Calculated properties

Task: estimate the LAK on r²SCAN geometries result for an H atom (neighbours In at 1.75 Å (which has 5 O), In at 1.88 Å (5 O); nearest O at 2.46 and 2.61 Å) at interstitial H (charge -1; as H on metal; nearest metals In at 1.8 Å, In at 1.9 Å, Ga at 2.8 Å, In at 3.4 Å and Ga at 3.5 Å) in a-In–Ga–Zn–O with cation ratio In:Ga:Zn = 2:1:1 (remark: such values missed their lab check, which had only other elements; a learned potential made the glass; usually not the lowest form at this charge).
Answer: quadrupole coupling C_Q of ²H 0.082 MHz and field-gradient asymmetry η 0.24

Task: estimate the HSE06 on r²SCAN+rVV10 geometries result for a vacancy of N at the 180° domain wall on (21-30) in wurtzite AlN (an IDB* with a kink every 2½ cells, whose step moves those kinks, charge +3, one defect per 82 Å² of wall) (remark: not checked against measurements; uncorrected for its images' field, which can attract the wall).
Answer: binding energy to the wall (positive if they attract) 0.509 eV and size of its energy difference between the two domains 0.000 eV

Q: What does harmonic transition-state theory on rev-vdW-DF2 give for the reaction chain-C6* → 2 CCC* on Al-terminated γ-TiAl(110) (chain-C6: a chain of bare carbon atoms) (remark: this method missed its lab check on barriers)?
A: The log10 of the forward rate constant in s⁻¹ (200 °C) is -0.7, the log10 of the forward rate constant in s⁻¹ (300 °C) is 1.8, the log10 of the forward rate constant in s⁻¹ (400 °C) is 3.6 and the log10 of the backward rate constant in s⁻¹ (300 °C, per site at unit coverages) is -3.5.

Task: estimate the DFT (r2SCAN) result for an O atom (bonded to 1 In and 3 Zn; 3.02 Å from the defect) at an O vacancy holding two H (charge 0; as two H on metals; the missing O was bonded to 1 In and 3 Zn; nearest metals Zn at 2.1 Å, Zn at 2.1 Å, Zn at 2.3 Å, In at 2.3 Å and Zn at 3.2 Å) in amorphous In-Zn mixed oxide with a molar In-to-Zn ratio of 1:3 (remark: such values missed their lab check; a learned potential made the glass).
Answer: quadrupole coupling C_Q of ¹⁷O -1.30 MHz and field-gradient asymmetry η 0.81

Q: What does hybrid DFT (HSE06) give for a pair made of an oxygen monovacancy and substitutional fluorine on the oxygen site in ferroelectric orthorhombic HfO2 (lowest-energy configuration for each charge state) (remark: not checked against measurements)?
A: The change in formation energy at a hydrostatic volume change of -1.5% (charge -1, Fermi level at the valence band top) is 22 meV, the change in formation energy at a hydrostatic volume change of +1.5% (charge -1, Fermi level at the valence band top) is -24 meV, the change in formation energy at -2% biaxial strain in the (001) plane (charge -1, Fermi level at the valence band top) is -66 meV, the change in formation energy at +2% biaxial strain in the (001) plane (charge -1, Fermi level at the valence band top) is -26 meV, the change in formation energy at -1% strain under uniaxial stress along [100] (charge -1, Fermi level at the valence band top) is -28 meV and the change in formation energy at +1% strain under uniaxial stress along [100] (charge -1, Fermi level at the valence band top) is 20 meV.

Task: estimate the RPBE on PBEsol geometries result for substitutional Mg (Ta site) at the 1/2⟨111⟩ dislocation of edge character in cubic Ta (Im-3m) (b = 1/2⟨111⟩, line direction ⟨112⟩, slip plane (110), defect spacing of 8.0 Å along the line) (remark: the same calculation in r2SCAN missed its lab check).
Answer: binding energy to the dislocation (positive if they attract) 0.34 eV

Q: What does PBEsol ΔSCF on r²SCAN+rVV10 geometries give for a Zr atom (in C6H18N3Zr; bonded to 3 N, and to Si of the surface) of the adsorbed product of the step Si-H* + Zr(NMe2)4 → Si-Zr(NMe2)3* + HNMe2 on Si0.5Ge0.5(100)-2×1 with 1 ML of H (one on every dimer atom) (adsorption density 0.82 nm⁻²) (remark: not checked against measurements; one random arrangement of the alloy; the product may have lower forms; less sure for a transition metal in a compound)?
A: The core-level Zr 3d5/2 binding-energy shift (relative to Zr bonded to 4 N in gaseous Zr(NMe2)4) is -0.15 eV.

Q: What does optB88-vdW on rev-vdW-DF2 geometries give for an ordered monolayer of the phosphonic acid C4H11O3P (R-PO(OH)2 → RPO3H* + ½ H2, R = butyl) on unmodified copper (100) (5.26 molecules per square nanometre, with 2 in the computational cell) (remark: not checked against measurements; noisy by about 0.05 eV)?
A: The work function of the uncoated surface is 4.84 eV.

Task: estimate the optB88-vdW//rev-vdW-DF2 result for the elementary step SiI3OH* → SiI2OH* + I* on Si-terminated MoSi2(10-11) (hexagonal phase) (remark: the same calculation in rev-vdW-DF2 missed its lab check).
Answer: activation barrier from the adsorbed reactant 0.69 eV and energy of the transition state relative to the gas-phase reactant -0.24 eV

Q: What does transition-state theory on optB88-vdW//r²SCAN+rVV10 (no better than guessing on published processes) give for the initial uptake of tetrakis(tert-butoxo)hafnium after the inhibitor (dimethylamino)trimethylsilane (100 Pa; a full layer wherever it stays) on clean Cu(111) vs. amorphous SiO2 with 4.1 OH/nm² (precursor pressure at the surface 10 Pa) (remark: r2SCAN+rVV10 missed its lab check on sticking probabilities; first steps on ideal surfaces, not a film's selectivity; one patch of a glass that a learned potential made; the slab has a lower form; this approach missed its lab check on selectivity; uptake on SiO2 is rough)?
A: The log10 of the uptake rate on Cu(111) over that on SiO2 (150 °C) is 25.2.

Q: What does r²SCAN ΔSCF on r²SCAN+rVV10 geometries give for an O atom (bonded to F and 2 Al of the surface) of reacted atomic O (turned into FO (with F from the slab, on Al)) on (0001) face of alpha-phase Al2O3, fluorinated to 15.3 bridging F per nm² (adsorption density 0.73 nm⁻²) (remark: its lab check passed, but had no case like this; other products may be lower)?
A: The initial-state part of the O 1s shift (relative to the substrate's own line) is 2.01 eV.

Q: What does ωB97M-V//ωB97X-D3(BJ) give for the gas-phase dissociative ionization e⁻ + TiMeF2 → TiMeF + F⁺ + 2 e⁻ (remark: not checked against measurements)?
A: The thermochemical threshold energy at 0 K is 23.83 eV.